* Ta2Fe3Ga intermetallic (P63/mmc), (0001) surface, slab: large: RPBE adsorption energy of H by RPBE -0.71 eV, adsorption energy of CH3 by RPBE 0.16 eV, adsorption energy of H less that of CH3 by RPBE -0.88 eV
* copper cadmium aluminum sulfide (CuCdAlS3) (Cm), (010) surface: HSE06, as a correction to r²SCAN+rVV10 ionisation energy by HSE06 5.77 eV, electron affinity by HSE06 at the most stable face 3.79 eV